amorphous 71.8HfO2–14.7La2O3–13.5Al2O3 (mol%) by r2SCAN+rVV10 (remark: a learned potential made the glass) => Cahill-Watson-Pohl minimum thermal conductivity at room temperature 0.90 W/m·K, high-temperature limit of the Cahill-Pohl minimum thermal conductivity 1.0 W/m·K, longitudinal sound velocity vl 4.84 km/s, shear wave velocity 2.55 km/s
a-Ti33.33O66.67, phosphorus at the titanium position, average over sites by DFT-r2SCAN (remark: the same calculation in HSE06 failed its lab check; a learned potential made the glass) => ε(0/+) − Ev 2.79 eV, ε(-/0) − Ev 2.96 eV, ε(-/+) − Ev 2.87 eV